Compound  Space group  Case  measured  Method  Remark  Result
Ge₂S₃Te  -  2D form, in-plane εxx = εyy = -0.8%  -  r²SCAN  -  density of states within about 0.2 eV of the Fermi level 0.215 states/eV per atom; mean in-plane stress, positive in tension -0.917 N/m
trigonal Cr₂Ta₄C₃  P3m1, trigonal  -  -  r²SCAN+rVV10  doubtful: the average over energy may be far from the value at the Fermi level itself, and can even change the other way  density of states within about 0.2 eV of the Fermi level 0.380 states/eV per atom
trigonal Ta₂SiSeTe  P3m1, trigonal  -  -  OFR2  -  density of states within about 0.2 eV of the Fermi level 0.270 states/eV per atom
orthorhombic Ge₅Si₄C  Imm2, orthorhombic  +3% equibiaxial strain in (001)  -  GGA-PBEsol  -  density of states within about 0.2 eV of the Fermi level 0.090 states/eV per atom; energy relative to the unstrained cell 15.89 meV/atom; mean in-plane stress, positive in tension 4.327 GPa
rhombohedral Al₂Cu₂AgNi₃  R3m, rhombohedral  -  -  r²SCAN  -  density of states within about 0.2 eV of the Fermi level 0.511 states/eV per atom
orthorhombic In₅Ag  Cmmm, orthorhombic  -1.6% equibiaxial strain in (100)  -  r²SCAN  -  density of states within about 0.2 eV of the Fermi level 0.411 states/eV per atom; energy relative to the unstrained cell 2.340 meV/atom; mean in-plane stress, positive in tension -0.854 GPa
rhombohedral Fe₃Pt₂Pd₃  R3̄m, rhombohedral  -  -  DFT-LDA  not the ground state  density of states within about 0.2 eV of the Fermi level 0.889 states/eV per atom; spin polarisation near the Fermi level -41.46 %; largest spin moment on one atom 2.946 μB
orthorhombic Cu₃CaO₄  Cmmm, orthorhombic  uniaxial strain ∥ [010]: -1.5%  -  WC  -  density of states within about 0.2 eV of the Fermi level 0.376 states/eV per atom; largest spin moment on one atom 0.000 μB
tetragonal Al₂Cu₄Y  I4/mmm, tetragonal  -1.2% equibiaxial strain in (001)  -  GAM  -  density of states within about 0.2 eV of the Fermi level 0.370 states/eV per atom; energy relative to the unstrained cell 4.104 meV/atom; mean in-plane stress, positive in tension -3.348 GPa
CoNiAl2  Pmma  -  -  r²SCAN-L  -  density of states within about 0.2 eV of the Fermi level 0.573 states/eV per atom
orthorhombic Mo₂Zr₃HfSi₄  Amm2, orthorhombic  +2% equibiaxial strain in (001)  -  r²SCAN+SOC  -  density of states within about 0.2 eV of the Fermi level 0.345 states/eV per atom
monoclinic WNbGe₂Si₂  C2/m, monoclinic  -0.8% equibiaxial strain in (001)  -  DFT-LDA  -  density of states within about 0.2 eV of the Fermi level 0.269 states/eV per atom; energy relative to the unstrained cell 2.395 meV/atom; mean in-plane stress, positive in tension -3.320 GPa
Zr3Ta3In2  I4mm  on the lattice of Ta3Nb3In2  -  HSE  -  density of states within about 0.2 eV of the Fermi level 0.582 states/eV per atom
monoclinic Al₅Cu₃NiPt  Cm, monoclinic  -  -  GGA-PBEsol  -  density of states within about 0.2 eV of the Fermi level 0.289 states/eV per atom
hexagonal PtLa₂As₂  P6₃/mmc, hexagonal  -  -  MS0  -  density of states within about 0.2 eV of the Fermi level 0.150 states/eV per atom
trigonal Sn₂Rh₂YMg  P3̄m1, trigonal  -  -  HSE  -  density of states within about 0.2 eV of the Fermi level 0.361 states/eV per atom; shear modulus (Hill average) 44.53 GPa; Young's modulus (Hill average) 115.9 GPa; elastic constant C11 195.3 GPa; elastic constant C12 84.00 GPa; elastic constant C13 58.27 GPa
211 MAX phase AlTa₂C  -  at 5 gigapascals  -  GGA-PBEsol  -  density of states within about 0.2 eV of the Fermi level 0.330 states/eV per atom
monoclinic WMoNbSSe₅  Cm, monoclinic  +1.2% equibiaxial strain in (001)  -  rev-vdW-DF2  -  density of states within about 0.2 eV of the Fermi level 0.376 states/eV per atom; energy relative to the unstrained cell 3.478 meV/atom; mean in-plane stress, positive in tension 2.393 GPa
hexagonal NiCaSi₂  P6₃/mmc, hexagonal  uniaxial strain ∥ [0001]: +2%  -  HSE  -  density of states within about 0.2 eV of the Fermi level 0.248 states/eV per atom; energy relative to the unstrained cell 1.879 meV/atom; uniaxial stress, positive in tension 1.969 GPa
L12 Pd₃Fe  Pm3̄m, cubic  at 7.5 gigapascals  Pd3Fe (Cu3Au type, Pm-3m) at ambient pressure: ordered moment = 2.7 μB (for Fe)  r²SCAN  -  density of states within about 0.2 eV of the Fermi level 0.535 states/eV per atom; spin polarisation near the Fermi level -49.86 %; largest spin moment on one atom 3.543 μB
cubic Rh₇Au  Fm3̄m, cubic  -  -  HSE  -  density of states within about 0.2 eV of the Fermi level 1.077 states/eV per atom; shear modulus (Hill average) 122.4 GPa; Young's modulus (Hill average) 318.4 GPa; elastic constant C11 400.8 GPa; elastic constant C12 199.3 GPa; elastic constant C44 139.3 GPa
cubic GaNiW₆  Pm3̄, cubic  +3.6% equibiaxial strain in (110)  -  HSE  -  density of states within about 0.2 eV of the Fermi level 0.334 states/eV per atom
monoclinic Mo₃Ta₄  C2/m, monoclinic  -  -  SOGGA11  -  density of states within about 0.2 eV of the Fermi level 0.683 states/eV per atom
Ga4NAs3  Pmm2  -  -  DFT-LDA  -  density of states within about 0.2 eV of the Fermi level 0.030 states/eV per atom